GaO3Sc (space group P6_3/mmc, no. 194) was studied in r2SCAN, where its energy of formation equals -3.0 eV/atom.
Within r2SCAN, Ho2Ni2Bi3Sb (space group P4mm) (remark: 4f moments left out) is found to have a net moment of 0.0 μB/atom.
Within B3LYP-D3(BJ), SiMe(C(F)(F)C(F)(F)F)2(N(C)C(C)(C)C), 100 °C is found to have a saddle energy on oxide of 0.34 eV and a reaction energy on oxide of -0.85 eV.
IrPt2Sr6 (space group P-62m, no. 189) was studied in r2SCAN, where its energy of formation equals -0.5 eV/atom.